Crystal  Symmetry  Functional  Cell volume per atom [A^3/atom]
Au2In2TeSe3  P1  r2SCAN  29.0